{"compound": "VAu3 intermetallic", "space_group": "#123", "method": "DFT-r2SCAN", "imaginary part of the dielectric constant due to interband transitions at 0.5 eV": 67, "imaginary part of the dielectric constant due to interband transitions at 0.75 eV": 38, "imaginary part of the dielectric constant due to interband transitions at 1 eV": 33, "imaginary part of the dielectric constant due to interband transitions at 1.25 eV": 34, "imaginary part of the dielectric constant due to interband transitions at 1.5 eV": 28, "imaginary part of the dielectric constant due to interband transitions at 2 eV": 24}
{"compound": "YPdPtAu intermetallic", "space_group": "#47", "method": "DFT-r2SCAN", "imaginary part of the dielectric constant due to interband transitions at 0.5 eV": 8.2, "imaginary part of the dielectric constant due to interband transitions at 0.75 eV": 17, "imaginary part of the dielectric constant due to interband transitions at 1 eV": 25, "imaginary part of the dielectric constant due to interband transitions at 1.25 eV": 29, "imaginary part of the dielectric constant due to interband transitions at 1.5 eV": 36, "imaginary part of the dielectric constant due to interband transitions at 2 eV": 28}
{"compound": "A15 V3Co", "method": "DFT-r2SCAN", "imaginary part of the dielectric constant due to interband transitions at 0.5 eV": 99, "imaginary part of the dielectric constant due to interband transitions at 0.75 eV": 80, "imaginary part of the dielectric constant due to interband transitions at 1 eV": 64, "imaginary part of the dielectric constant due to interband transitions at 1.25 eV": 63, "imaginary part of the dielectric constant due to interband transitions at 1.5 eV": 63, "imaginary part of the dielectric constant due to interband transitions at 2 eV": 43}
{"compound": "LaCuGa2", "space_group": "Cmmm", "method": "DFT-r2SCAN", "imaginary part of the dielectric constant due to interband transitions at 3 eV": 11, "imaginary part of the dielectric constant due to interband transitions at 5 eV": 9.1}
{"compound": "molybdenum iridium phosphide MoIrP", "space_group": "#62", "method": "DFT-r2SCAN", "imaginary part of the dielectric constant due to interband transitions at 3 eV": 20, "imaginary part of the dielectric constant due to interband transitions at 5 eV": 13}
{"compound": "Ba6Sr2RhAu intermetallic", "space_group": "#225", "method": "DFT-r2SCAN", "imaginary part of the dielectric constant due to interband transitions at 0.5 eV": 36, "imaginary part of the dielectric constant due to interband transitions at 0.75 eV": 34, "imaginary part of the dielectric constant due to interband transitions at 1 eV": 23, "imaginary part of the dielectric constant due to interband transitions at 1.25 eV": 21, "imaginary part of the dielectric constant due to interband transitions at 1.5 eV": 13, "imaginary part of the dielectric constant due to interband transitions at 2 eV": 8.1}
{"compound": "ZrAuAl2 intermetallic", "space_group": "#63", "method": "DFT-r2SCAN", "imaginary part of the dielectric constant due to interband transitions at 0.5 eV": 38, "imaginary part of the dielectric constant due to interband transitions at 0.75 eV": 34, "imaginary part of the dielectric constant due to interband transitions at 1 eV": 29, "imaginary part of the dielectric constant due to interband transitions at 1.25 eV": 24, "imaginary part of the dielectric constant due to interband transitions at 1.5 eV": 28, "imaginary part of the dielectric constant due to interband transitions at 2 eV": 20}
{"compound": "Y2NiPt", "space_group": "Pmn21", "method": "DFT-r2SCAN", "imaginary part of the dielectric constant due to interband transitions at 3 eV": 10, "imaginary part of the dielectric constant due to interband transitions at 5 eV": 6.8}
{"compound": "Y4SiSbSe2", "space_group": "#10", "method": "r2SCAN+rVV10", "imaginary part of the dielectric constant due to interband transitions at 3 eV": 8.1, "imaginary part of the dielectric constant due to interband transitions at 5 eV": 7.9}
{"compound": "yttrium iridium arsenide YIrAs", "space_group": "#109", "method": "DFT-r2SCAN", "imaginary part of the dielectric constant due to interband transitions at 0.5 eV": 41, "imaginary part of the dielectric constant due to interband transitions at 0.75 eV": 31, "imaginary part of the dielectric constant due to interband transitions at 1 eV": 23, "imaginary part of the dielectric constant due to interband transitions at 1.25 eV": 21, "imaginary part of the dielectric constant due to interband transitions at 1.5 eV": 21, "imaginary part of the dielectric constant due to interband transitions at 2 eV": 14}
{"compound": "CsMn2P2", "space_group": "I4/mmm", "method": "DFT-r2SCAN", "imaginary part of the dielectric constant due to interband transitions at 3 eV": 5.3, "imaginary part of the dielectric constant due to interband transitions at 5 eV": 5.2}
{"compound": "ScIrGe", "space_group": "Pnma", "method": "DFT-r2SCAN", "imaginary part of the dielectric constant due to interband transitions at 3 eV": 15, "imaginary part of the dielectric constant due to interband transitions at 5 eV": 11}
{"compound": "La2Ir2Cu", "space_group": "Immm", "method": "DFT-r2SCAN", "imaginary part of the dielectric constant due to interband transitions at 3 eV": 17, "imaginary part of the dielectric constant due to interband transitions at 5 eV": 9.2}
{"compound": "TaPt6Cu5 intermetallic", "space_group": "#65", "method": "DFT-r2SCAN", "imaginary part of the dielectric constant due to interband transitions at 0.5 eV": 79, "imaginary part of the dielectric constant due to interband transitions at 0.75 eV": 45, "imaginary part of the dielectric constant due to interband transitions at 1 eV": 40, "imaginary part of the dielectric constant due to interband transitions at 1.25 eV": 31, "imaginary part of the dielectric constant due to interband transitions at 1.5 eV": 30, "imaginary part of the dielectric constant due to interband transitions at 2 eV": 25}
{"compound": "tetragonal mercury(II) oxide", "method": "DFT-r2SCAN", "imaginary part of the dielectric constant due to interband transitions at 3 eV": 5.1, "imaginary part of the dielectric constant due to interband transitions at 5 eV": 8.0}
{"compound": "Zr10RhSnSb4", "space_group": "I422", "method": "DFT-r2SCAN", "imaginary part of the dielectric constant due to interband transitions at 0.5 eV": 70, "imaginary part of the dielectric constant due to interband transitions at 0.75 eV": 58, "imaginary part of the dielectric constant due to interband transitions at 1 eV": 42, "imaginary part of the dielectric constant due to interband transitions at 1.25 eV": 31, "imaginary part of the dielectric constant due to interband transitions at 1.5 eV": 24, "imaginary part of the dielectric constant due to interband transitions at 2 eV": 14}
{"compound": "La2RuPN", "space_group": "#129", "method": "DFT-r2SCAN", "imaginary part of the dielectric constant due to interband transitions at 0.5 eV": 30, "imaginary part of the dielectric constant due to interband transitions at 0.75 eV": 25, "imaginary part of the dielectric constant due to interband transitions at 1 eV": 21, "imaginary part of the dielectric constant due to interband transitions at 1.25 eV": 20, "imaginary part of the dielectric constant due to interband transitions at 1.5 eV": 13, "imaginary part of the dielectric constant due to interband transitions at 2 eV": 8.5}
{"compound": "Mg6In5Al intermetallic", "space_group": "#71", "method": "DFT-r2SCAN", "imaginary part of the dielectric constant due to interband transitions at 3 eV": 6.5, "imaginary part of the dielectric constant due to interband transitions at 5 eV": 1.2}
{"compound": "Ca8Rh2Sn intermetallic", "space_group": "#12", "method": "DFT-r2SCAN", "imaginary part of the dielectric constant due to interband transitions at 0.5 eV": 48, "imaginary part of the dielectric constant due to interband transitions at 0.75 eV": 28, "imaginary part of the dielectric constant due to interband transitions at 1 eV": 19, "imaginary part of the dielectric constant due to interband transitions at 1.25 eV": 23, "imaginary part of the dielectric constant due to interband transitions at 1.5 eV": 17, "imaginary part of the dielectric constant due to interband transitions at 2 eV": 13}
{"compound": "zirconium niobium silicide Zr2NbSi2", "space_group": "#127", "method": "DFT-r2SCAN", "imaginary part of the dielectric constant due to interband transitions at 3 eV": 16, "imaginary part of the dielectric constant due to interband transitions at 5 eV": 10}
{"compound": "CaAgSn2 intermetallic", "space_group": "#63", "method": "DFT-r2SCAN", "imaginary part of the dielectric constant due to interband transitions at 0.5 eV": 20, "imaginary part of the dielectric constant due to interband transitions at 0.75 eV": 13, "imaginary part of the dielectric constant due to interband transitions at 1 eV": 20, "imaginary part of the dielectric constant due to interband transitions at 1.25 eV": 20, "imaginary part of the dielectric constant due to interband transitions at 1.5 eV": 15, "imaginary part of the dielectric constant due to interband transitions at 2 eV": 14}
{"compound": "Sr2Pd4In3 intermetallic", "space_group": "#64", "method": "DFT-r2SCAN", "imaginary part of the dielectric constant due to interband transitions at 3 eV": 7.4, "imaginary part of the dielectric constant due to interband transitions at 5 eV": 4.6}
{"compound": "Sc3Pt2Au intermetallic", "space_group": "#123", "method": "DFT-r2SCAN", "imaginary part of the dielectric constant due to interband transitions at 3 eV": 3.6, "imaginary part of the dielectric constant due to interband transitions at 5 eV": 16}
{"compound": "Ba2In3Bi2 intermetallic", "space_group": "#12", "method": "r2SCAN+rVV10", "imaginary part of the dielectric constant due to interband transitions at 0.5 eV": 16, "imaginary part of the dielectric constant due to interband transitions at 0.75 eV": 13, "imaginary part of the dielectric constant due to interband transitions at 1 eV": 21, "imaginary part of the dielectric constant due to interband transitions at 1.25 eV": 26, "imaginary part of the dielectric constant due to interband transitions at 1.5 eV": 22, "imaginary part of the dielectric constant due to interband transitions at 2 eV": 16}